Simulation summary

PBE run on Zr2V12GaPb11 [P-6m2] finished: V/N = 19 Å³/atom